Calculated properties

Compound & Space group & Method & Remark & Result \\
\hline
S12 Sc7 Zr3 & No. 147 & r2SCAN+rVV10 & - & bulk modulus 93 GPa \\
(AsF3)(BF3) & P21 & r2SCAN+rVV10 & - & density 2.67 g/cm³; energy above competing phases 13 meV/atom; cohesive energy 4.48 eV/atom \\
O2 Sr1(01-12) surface & No. 148 & r2SCAN & - & surface energy 0.1 J/m² \\
O2 Sc2 Sr1 & No. 139 & r2SCAN & - & magnetic moment 0.0 μB per atom \\
B1 N3 Zn3 & No. 155 & r2SCAN & the magnetic order is undecided & largest atomic moment 0.06 μB; magnetisation 0.04 T; size of the spin polarisation at Fermi level 73 % \\
B1 Be2 C6 K1 O18 Sr2 & No. 5 & r2SCAN & - & magnetic moment 0.0 μB per atom \\
Al1 Ga1 Ni2 S5 & No. 186 & r2SCAN+rVV10 & - & volume 18 Å³ per atom \\
Ca1 Si1 Sr1 & No. 62 & r2SCAN & - & magnetic moment 0.0 μB per atom \\
Si1 Sn2 Te6 & No. 14 & r2SCAN+rVV10 & - & formation energy -0.1 eV per atom \\
Ag1 B2 Cu1 Fe2 Ni2 O10 & No. 55 & r2SCAN+U & - & largest atomic moment 3.96 μB; magnetisation 0.39 T; size of the spin polarisation at Fermi level 22 %; lead of parallel spins over the best other order -57 meV per magnetic atom \\
monoclinic N2O4 & P21/c & rev-vdW-DF2 & - & formation energy -0.3 eV per atom \\
In1 N3 Nd1 V1 & No. 63 & r2SCAN & 4f moments left out & magnetic moment 0.0 μB per atom \\
Be3 Mo4 N8 Zn1 & No. 6 & r2SCAN & - & magnetic moment 0.0 μB per atom \\
BaCrMoTe4 & P1 & r2SCAN & - & density 5.82 g/cm³; energy above competing phases 82 meV/atom; cohesive energy 3.69 eV/atom; states at Fermi level 0.24 per eV per atom \\
C1 Ti4 & No. 65 & r2SCAN & - & formation energy -0.4 eV per atom \\
Co1 Li1 Pb8 Pd8 Zr8 & No. 111 & r2SCAN & - & bulk modulus 117 GPa \\